First-principles data

compound; functional; remark; result
reaction Mo((CH3)3CN)2Cl2* + Si(CH3)3* → Mo((CH3)3CN)2Cl* + SiCl(CH3)3* on Mo(110); rev-vdW-DF2; -; "Mo–Cl distance in the transition state, breaking bond 3.32 Å; d(Cl–Si) at the transition state for the incipient bond 2.41 Å; ν‡ (magnitude of the imaginary frequency, fixed slab) 161 cm⁻¹; transition-state net Bader charge of the adsorbate -1.56 e; ΔE_ZPE‡ for the forward reaction 0.02 eV"
Mo(NH2)Cl5(ad) → Mo(NH2)Cl4(ad) + Cl(ad) on β-Mo2N(001) (Mo/N-terminated); rev-vdW-DF2; -; "Mo–Cl distance in the transition state, breaking bond 3.07 Å; ν‡ (magnitude of the imaginary frequency, fixed slab) 81 cm⁻¹; transition-state net Bader charge of the adsorbate -1.37 e; ΔE_ZPE‡ for the forward reaction -0.03 eV"
reaction MoCl4* + Si* → MoCl3* + SiCl* on Si-terminated hexagonal MoSi2(10-11); rev-vdW-DF2; the surface itself rearranges; "Mo–Cl distance in the transition state, breaking bond 2.90 Å; d(Cl–Si) at the transition state for the incipient bond 3.14 Å; ν‡ (magnitude of the imaginary frequency, fixed slab) 40 cm⁻¹; transition-state net Bader charge of the adsorbate -1.49 e; ΔE_ZPE‡ for the forward reaction -0.02 eV"